{"compound": "rhombohedral ScSbIn2O6", "space_group": "R3", "system": "(1,1) superlattice", "method": "HSE", "calculated band gap [eV]": 3.09}